Computed values

r2SCAN meta-GGA gives ErRhSi in Pnma an unscreened intraband plasma energy of 3.04 eV, a smallest principal value of unscreened ħω_p of 2.54 eV, a lowest plasmon frequency of 16.96 eV, a fraction of incident sunlight absorbed by an opaque specimen of 50 %, a daylight transmission at 10 nm thickness of 29 % and a width of the hyperbolic frequency range of 0.00 eV. r2SCAN meta-GGA predicts that Mg₂Ni₂Al in C2/c has an unscreened intraband plasma energy of 3.94 eV, a smallest principal value of unscreened ħω_p of 3.17 eV, a lowest plasmon frequency of 14.08 eV, a −ε1/ε2 at 633 nm of 0.42, a fraction of incident sunlight absorbed by an opaque specimen of 35 % and a daylight transmission at 10 nm thickness of 26 %.